First-principles data

At the r2SCAN ΔSCF on r2SCAN+rVV10 geometries level, a C atom (bonded to 3 F and C; C-F 1.34 to 1.35 Å, C-C 1.52 Å) of intact adsorbed hexafluoroacetylacetone (enol) on bare Ir(111) (coverage 0.98 per nm²) (remark: not checked against measurements) shows a core-level C 1s binding-energy shift (relative to C bonded to 3 F and C in gaseous Hhfac, 1.34, 1.34, 1.34 and 1.52 Å from its heavy neighbours, after adding the adsorbate-free surface's work function) of -2.10 eV, an initial-state part of the C 1s shift (relative to C bonded to 3 F and C in gaseous Hhfac, 1.34, 1.34, 1.34 and 1.52 Å from its heavy neighbours, after adding the adsorbate-free surface's work function) of 0.08 eV and a final-state (screening) part of the C 1s shift (relative to C bonded to 3 F and C in gaseous Hhfac, 1.34, 1.34, 1.34 and 1.52 Å from its heavy neighbours, after adding the adsorbate-free surface's work function) of -2.18 eV.